DFT results

When HfLu₂S₅ (C2/m) (temperature: 300) is calculated with Boltzmann equation in PET-MAD, on a structure that the potential relaxed and DFT didn't, the mean lattice thermal conductivity at 300 K by the Boltzmann equation in a learned potential is 5.73 W/(m K), the lattice thermal conductivity in its best direction at 300 K by the Boltzmann equation in a learned potential is 8.77 W/(m K), the lattice thermal conductivity in its worst direction at 300 K by the Boltzmann equation in a learned potential is 2.37 W/(m K), the ratio of the best direction's lattice thermal conductivity to the worst's at 300 K by the Boltzmann equation in a learned potential is 3.71, the mean lattice thermal conductivity with one isotope of each element at 300 K by the Boltzmann equation in a learned potential is 5.75 W/(m K) and the mean width of the phonons, as a share of their frequency, at 300 K by the Boltzmann equation in a learned potential is 2.00 %.